DFT results

r2SCAN molecular dynamics run on pristine W(100), one impact of a neutral 15 eV He atom, 0° off-normal, 0 K slab, initial line of flight 0.42 Å from W in the top layer and 1.76 Å from W at z = 1.5 Å, depth z positive into the slab from the outermost host atom (remark: one trajectory, not a mean) finished: potential energy gain after 72.6 fs = 0.71 eV
r2SCAN molecular dynamics run on Si(100)-(2×1) with Br-saturated dimers (1 Br on each dimer Si), one impact of a neutral 5 eV H atom, incident along the normal, aimed at a point 0.1 Å from the highest Si atom, on a line that passes 0.77 Å from Br 2.1 Å above the top and 0.10 Å from Si at the top, slab at 0 K, depths below the host's highest atom, negative above it (remark: the total energy wasn't well conserved; one trajectory, not a mean) finished: potential energy gain after 13.3 fs = 0.31 eV, potential energy gain after 15.5 fs = 2.15 eV, potential energy gain after 16.2 fs = 4.04 eV, potential energy gain after 41.7 fs = 0.29 eV, potential energy gain after 74.4 fs = 0.53 eV, potential energy gain after 108.9 fs = 1.60 eV